First-principles data

| formula | case | method | remark | mean ICOHP of the intact Mo–S back bonds before modification, for surface Mo bonded to 2 H of the added atoms [eV] | final-state average ICOHP of the unbroken back bonds to S of surface Mo atoms having 2 added H neighbors [eV] |
|---|---|---|---|---|---|
| H/ML-MoS2 at 11.5 H per nm² | lateral cell area of 1.40 nm² | r²SCAN+rVV10 | a rebuilt layer, which a real surface needn't reach; from a provisional projection | -3.46 | -3.53 |